[HSE06] ScGeTe (100) (P4/nmm), thickness t = 17.2 Å: density of states within about 0.2 eV of the Fermi energy = 0.362 states/eV per atom
[r2SCAN] Sn5BiSe6 (tin bismuth selenide) (C2/m), (010)-oriented surface, thickness t = 6.2 Å (remark: doubtful): density of states within about 0.2 eV of the Fermi energy = 0.249 states/eV per atom